DFT results

With r2SCAN, we obtain for Ca2AgAu3 (Cm) a V/N of 22.4 Å³ per atom. Calculations on Ta13Sn3 (Amm2) with r2SCAN yield a V/N of 18.7 Å³ per atom.